cubic CdAl₂Se₄ (cadmium aluminum selenide) (Fd3̄m, #227), As-on-Se substitution (As_Se), doped with 3.12% arsenic; PBEsol; cell length a: 10.82 Å; mean dopant–neighbour distance over the 4 closest atoms: 2.535 Å; relative change in volume per atom: 0.079 %